When the reaction O-[C3H9Si]* + Ru(EtCp)2 → O-Ru(EtCp)* + [C3H9Si]EtCp (Ru(EtCp)2 = bis(ethylcyclopentadienyl)ruthenium) at a full inhibitor layer of (dimethylamino)trimethylsilane (bound by SiMe3(NMe2) + H* → SiC3H9* + C2H7N; 2.5 per nm²), less one molecule per cell, on amorphous RuO2 film on Ru(0001) bearing 3.8 OH/nm² (model of the native oxide on Ru) (surface cell area 1.57 nm², p = 10 Pa) is calculated with transition-state theory on optB88-vdW//r²SCAN+rVV10 (remark: not checked against measurements; a structure isn't fully relaxed; from a constrained structure, not a true saddle; its electronic state is in doubt; one patch of a glass that a learned potential made; other bonds change too; with estimated vibrations), the log10 k_fwd (k_fwd in s⁻¹, adsorbed reactant) at 250 °C is -21.6.

We ran rev-vdW-DF2 on the reaction CH3N(CH2)CH3* → CH3N(CH)CH3* + H* on Ni-terminated δ-Ni2Si(100) (axes b < a < c) (remark: this method missed its lab check) and found that its energy barrier for the surface reaction from the adsorbed initial state is 0.82 eV.

We ran r²SCAN+rVV10 on a free-standing ZrO2 slab (parent phase: polar orthorhombic Pca21, orientation: (011), cation layers: 4) (spontaneous polarization along c, positive termination gains 1 F⁻ and negative termination has 1 O swapped for F, both per 38 Å²) (remark: not checked against measurements; the k-mesh can miss a band edge) and found that its electron affinity from the bulk CBM at the positive polar surface is 4.04 eV and its bulk-referenced electron affinity (negative polarization face) is 2.25 eV.

We ran r²SCAN+rVV10 on single Sn vacancy in a freestanding 1T-SnSe2 monolayer and found that its favoured charge state q for EF in the middle of the gap is 0.00 e.

We ran transition-state theory on optB88-vdW//r²SCAN+rVV10 on the reaction CF3C2H4SH → C3H4F3S* + H* (by S-H scission) on amorphous HfO2 with 6.7 OH per nm² (1.19 nm² cell, gas at 10 Pa) (remark: r2SCAN+rVV10 missed its lab check on sticking probabilities; one patch of a glass that a learned potential made; with estimated vibrations) and found that its log10 k_fwd (k_fwd in s⁻¹, adsorbed reactant) at 250 °C is 12.3.

When 5-atom Sn cluster on the Ru(0001) surface (energetically best arrangement flat on the substrate) is calculated with r²SCAN+rVV10, the shortest Sn-Sn distance in the cluster is 3.06 angstrom, the nearest-neighbor distance to a surface Ru atom is 2.66 angstrom, the Bader net charge on the supported cluster (positive = electron-deficient) is 1.37 e, the net spin magnetisation of the cluster by Hirshfeld partitioning is 0.0 Bohr magnetons and the E_adh, frozen free-cluster reference (positive = bound) is 15.72 eV.

When the reaction O-H* + Ru(EtCp)2 → O-Ru(EtCp)* + EtCpH (Ru(EtCp)2 = bis(ethylcyclopentadienyl)ruthenium) on a-Al2O3 with a surface OH coverage of 7.2 per nm² (1.11 nm² supercell) is calculated with r²SCAN+rVV10 (remark: one patch of a glass that a learned potential made; the slab has a lower form), the length of the new Ru-O bond in the product is 2.06 angstrom.

When a missing nitrogen atom near the interface of Al0.25Ga0.75N coherently grown on GaN(0001) (1.0 Å into the Al0.25Ga0.75N from interface 1, the Ga-face (0001) of GaN against Al0.25Ga0.75N, site bonded to 4 Ga) is calculated with hybrid DFT (HSE06) (remark: one site in one model; a metastable level; this method missed its lab check), the E(+2/+1) − EV, with EV of Al0.25Ga0.75N is 0.63 eV and the Ec − E(+2/+1), Al0.25Ga0.75N is 3.08 eV.

When Cu migration by the interstitial mechanism in C in Fd-3m (path: the lowest for long-range travel, charge 0) is calculated with DFT (r2SCAN) (remark: a rival form or path lies close; this method missed its lab check), the migration energy Em at ΔV/V0 = -1.5% (hydrostatic) is 0.166 eV, the migration energy Em at ΔV/V0 = +1.5% (hydrostatic) is 0.253 eV, the Em at -2% biaxial (001) in-plane strain, most favourable orientation is 0.127 eV, the Em at +2% biaxial (001) in-plane strain, most favourable orientation is 0.294 eV, the Em under [110] uniaxial stress at -1% strain (most favourable orientation) is 0.240 eV and the Em under [110] uniaxial stress at +1% strain (most favourable orientation) is 0.280 eV.

We ran r²SCAN with a full core hole on an O atom (neighbours Ga at 1.83 Å (which has 4 O), Ga at 1.85 Å (4 O), Zn at 1.99 Å (4 O); 3.11 Å from the defect) at an O vacancy (charge +2; the missing O was bonded to 3 Ga; nearest metals Ga at 2.5 Å, Ga at 2.6 Å, Ga at 2.8 Å, Zn at 3.5 Å and Ga at 3.6 Å) in a-In–Ga–Zn–O with cation ratio In:Ga:Zn = 1:2:1 (remark: such values missed their lab check; a learned potential made the glass; includes a lasting rearrangement of the glass) and found that its shift in the O K-edge absorption threshold with respect to the same atom without the defect is -0.43 eV and its shift in the center of gravity of the O K-edge absorption relative to the same atom without the defect is -0.23 eV.

We ran DFT-PBEsol on W self-diffusion along the Σ13 (510)[001] symmetric tilt grain boundary in bcc W (remark: the same calculation in r2SCAN missed its lab check) and found that its energy of formation of a W vacancy is 1.71 eV and its E_f(W_i) is 1.89 eV.

We ran transition-state theory on r²SCAN+rVV10 on the reaction N-H* + Ge2H6 → N-GeH3* + GeH4 on amorphous Si3N4, surface groups: 4.3 NH2/nm² + 4.3 NH/nm² (surface cell area 1.16 nm², p = 10 Pa) (remark: this method missed its lab check on sticking probabilities; its edge-sharing tetrahedra may be unusually reactive; one patch of a glass that a learned potential made; the slab has a lower form) and found that its kB T² d ln k/dT for the reaction from the adsorbed state at 250 °C is 1.47 eV, its log10 of the prefactor of the reaction from the adsorbed state in s⁻¹ at 250 °C is 12.3, its log10 k_fwd (k_fwd in s⁻¹, adsorbed reactant) at 250 °C is -1.8, its log10 of the back-reaction rate constant in s⁻¹ at 250 °C is -0.3 and its log10 of the reactive uptake coefficient at 250 °C is -14.1.

When interstitial hydrogen in low-density amorphous InGaZnO4 (4.75 g/cm³) (N = 168 atoms, sample 5) is calculated with HISS + transition-state theory with r²SCAN prefactors (remark: a learned potential made the glass; the activation energy is too high, to judge by measurements), the log10 D (cm²/s) at 100 °C, EF at the CBM, with trapping in charge state -1 is -22.3, the log10 D (cm²/s) at 200 °C, EF at the CBM, with trapping in charge state -1 is -17.8, the log10 D (cm²/s) at 300 °C, EF at the CBM, with trapping in charge state -1 is -14.9 and the log10 D (cm²/s) at 400 °C, EF at the CBM, with trapping in charge state -1 is -12.9.

When rock-salt CHf in #225 is calculated with RPBE + Boltzmann transport with electron-phonon scattering (remark: the same calculation in r2SCAN missed its lab check on Hall coefficients for a constant mean free path), the weak-field ordinary Hall coefficient at 295 K is 2.88 ×10⁻¹⁰ m³/C and the phonon-limited μH(295 K) is 21 cm² V⁻¹ s⁻¹.

We ran r²SCAN ΔSCF on HSE06 geometries on an As atom (bonded to 1 Ga at 2.48 Å and 3 In at 2.62 to 2.63 Å; 0.8 Å into the In0.5Ga0.5As from the interface) in a stack of commensurately strained In0.5Ga0.5As on (001) InP (remark: atoms' shifts narrowly missed their lab check; one small model of the interface; the alloy is an ordered stand-in) and found that its As 3d XPS peak shift toward higher binding energy from the average position inside the In0.5Ga0.5As is -0.04 eV.

We ran rev-vdW-DF2 on one molybdenum atom incorporated on the aluminum sublattice of RhAl at 4.3 Å below the Al/Rh-terminated (110) face (remark: this method missed its lab check on pure metals) and found that its substitutional energy of Mo at the Al site (μ_Mo and μ_Al from the pure solids) is 3.45 eV.

We ran rev-vdW-DF2 on CH3CH(C)NC(CH3)NCH(CH)CH3 adsorbed on the Co (0001) facet (remark: this method missed its lab check) and found that its ΔE_form with CH4, NH3 and H2 gases as the energy reference is 7.50 eV.

When the gas-phase reaction Al(MeCp)(CH3)2 → Al(MeCp)(CH3) + CH3 is calculated with ωB97M(2)//PBE0-D3(BJ) (remark: not checked against measurements), the reaction enthalpy ΔrH at T = 298 K is 328.8 kJ mol⁻¹.

We ran PBE0-D3(BJ)/SMD//B3LYP-D4 with no outer waters on the reaction [GeF2(OH)3]⁻ + HF ⇌ [GeF3(OH)2]⁻ + H2O in aqueous solution (remark: not checked against measurements, and ωB97M-V/SMD's mean absolute error on binding constants is 8.1 log units) and found that its decimal logarithm of the equilibrium constant K at 25 °C is 5.5.

We ran DFT-PBEsol on polar orthorhombic (Pca21) HfO2 with Al on 12.5% of the cation sites, Ti on 6.25% of the cation sites and compensating vacancies on 3.12% of the O sites (stress-free, one quasi-random Hf26Al4Ti2O62 cell, uniform polarization reversal through the tetragonal structure) (remark: the same calculation in r2SCAN+rVV10 missed its lab check; the polar phase is strongly distorted; includes an atom's hop to another site; the tetragonal structure is distorted; real films switch at far lower fields) and found that its intrinsic coercive field from the maximum slope of the switching path, forward is 20.8 MV/cm and its intrinsic coercive field from the maximum slope of the switching path, backward is 12.7 MV/cm.

When (100) cleavage of AlRu in #221 (fracture surfaces ending in Ru and Al layers respectively, originally 1.49 Å apart) is calculated with PBEsol on rescaled r²SCAN geometries (remark: not checked against measurements; may be of another magnetic state), the relaxed cleavage energy (sum over both faces, 1×1 cell) is 5.95 J m-2, the unrelaxed work of separation (both surfaces combined) is 6.36 J m-2 and the maximum traction under rigid separation (estimated at the r2SCAN peak-traction opening) is 37.6 GPa.

We ran DFT (r2SCAN) on a complex of a B atom occupying a Si lattice site and interstitial C in 4H-CSi (4H polytype, charge -1, Cs symmetry, atom: the defect's B, with 3 C as neighbours) and found that its Einstein frequency along the stiffest axis (all other atoms fixed) is 1012 cm⁻¹, its second-highest vibrational wavenumber from the single-atom partial Hessian (all other atoms frozen) is 832 cm⁻¹ and its Einstein wavenumber along the softest principal axis (all other atoms fixed) is 576 cm⁻¹.

When the coincidence interface of Al3Sc(111) with Ru(0001) (CSL-type match of 3:13 surface cells, in-plane rotation 16.1°, Ru strain 2.7% and 2.7%) is calculated with DFT (r2SCAN) (remark: this method missed its lab check; an idealized interface), the interfacial adhesion energy is 3.97 J m-2.

When an N dangling bond (backed by two Si) near the interface of Si3N4 on Si(001) (3.0 Å into the amorphous Si3N4 from interface 1, total charge 0, reaction: N• + H2 → N-H + H) is calculated with hybrid DFT (HSE06) (remark: one path at one site in one model; the released atom ends up bonded, not free; an end point may not be fully relaxed; not checked against measurements), the reaction energy referenced to isolated reactants, with the products fully separated is -0.17 eV.